With SevenNet-l3i5 (machine-learned potential), we obtain for Cu2ZnSiO4 (P-3m1) a shear modulus (Hill average) of 34.90 GPa, a Young's modulus (Hill average) of 97.23 GPa, an elastic constant C11 of 189.5 GPa, an elastic constant C12 of 105.5 GPa, an elastic constant C13 of 117.5 GPa and an elastic constant C33 of 367.4 GPa.
With rigid-ion Morse (force field), we obtain for ScAl3O6 (scandium aluminum oxide) (R3) (+2.4% axial strain in the [0001] direction) an energy relative to the unstrained cell of 5.609 meV/atom and a uniaxial stress, positive in tension of 8.216 GPa.
With PBEsol, we obtain for spinel CdGa2O4 ((001) in-plane biaxial strain of +1%, no out-of-plane cell relaxation) (remark: without LO-TO splitting) a top optical phonon of 677 cm⁻¹.
With LDA, we obtain for Mo6SnS8 Chevrel phase (-1.6% axial strain in the [0001] direction) (remark: doubtful) a density of states within about 0.4 eV of the Fermi level of 0.481 states/eV per atom.
Calculations on BaMnCoAs2 (barium manganese cobalt arsenide) (I-4m2) with SevenNet-0 (machine-learned potential) yield an energy of formation of -0.62 eV per atom.
With optB88-vdW, we obtain for K4AgAuP2 (potassium silver gold phosphide) (Cm) (remark: doubtful: it includes the strain energy of another functional's geometry) an energy of formation of -0.52 eV per atom.
With PBEsol, we obtain for ZnRuP2 (R3m) (+2.4% biaxial strain in the (0001) plane, other dimensions held) a density of states within about 0.2 eV of the Fermi level of 0.797 states/eV per atom, a mean Fermi velocity of 3.399 10⁵ m/s, an energy relative to the unstrained cell of 15.04 meV/atom and a mean in-plane stress, positive in tension of 5.258 GPa.
Calculations on Ti2CCl2 MXene with r2SCAN+rVV10 (remark: without LO-TO splitting) yield a top optical phonon of 613 cm⁻¹.